Compound, Symmetry, Case, Theory, Remark, Result
Co3MoNb3, #183, -, DFT (LDA), -, density of states N(E) averaged over approximately EF ± 0.4 eV 1.020 states/eV per atom
Br5K2Li3, #12, -, SCAN+rVV10, -, computed direct band gap 5.138 eV
FeNi3, #129, "(100)-oriented surface, 4.9 Å slab", r2SCAN+rVV10, -, vacuum work function 4.35 eV
BiIrSc, #216, "(110)-oriented surface, 4.5 Å slab", DFT (LDA), -, surface energy 1.29 J/m^2
HfN2W3, #99, -, DFT-PBEsol, -, elastic modulus C33 561.0 GPa; elastic modulus C44 144.6 GPa; Poisson's ratio from the Hill-averaged bulk and shear moduli 0.286
LaNaSe2, #166, "neutral V_Se, 52-atom simulation cell, with respect to the elemental phases", MACE-MPA-0 (machine-learned potential), -, energy of formation 3.97 eV
HfZr3NbN5, I4mm, "(110) surface, 9.0 Å film", DFT (LDA), "doubtful: the cells may differ in a second way, such as a distortion that only some of them made, so their differences needn't come from the stated change", density of states N(E) averaged over approximately EF ± 0.2 eV 0.276 states/eV per atom
AlAs3Ga3P, #156, "(11-20)-oriented surface, 7.9 Å slab", DFT-r2SCAN, -, VBM depth below vacuum 5.61 eV
Ru3RhAl4, I4/mmm, "(100) surface, 10.5 Å film", DFT (LDA), doubtful, density of states N(E) averaged over approximately EF ± 0.2 eV 0.711 states/eV per atom
nickel cyanamide, #63, -, vdW-DF2, doubtful, computed maximum gap around the Fermi energy 0.506 eV; computed energy of the lowest unoccupied state relative to the highest occupied state 0.506 eV
Fe5Co4Ge, C2/m, "(100) surface, 11.5 Å film", DFT-r2SCAN, -, surface energy 3.08 J/m^2
Ru6Al5P, Immm, "neutral Al-on-Ru antisite (next to 6 Al, 2 P and 6 Ru), 24-atom cell", optPBE-vdW, -, density of states N(E) averaged over approximately EF ± 0.4 eV 0.284 states/eV per atom
GeIrSe, #2, "P_Se, on 1 of 12 sublattice sites", DFT-HSE06, -, computed maximum gap around the Fermi energy 1.271 eV; computed energy of the lowest unoccupied state relative to the highest occupied state 0.000 eV
Ni2PtSc3, #123, -, MACE-MPA-0 (machine-learned potential), -, bulk modulus 115 GPa
Ca4In3, #148, "neutral V_Ca (next to 8 Ca and 6 In), In-rich environment, 28 atoms per supercell", DFT-PBEsol, -, energy of formation -0.36 eV
Al3InO4, #38, -, DFT-PBEsol, -, mean atomic volume 14.0 Å³/atom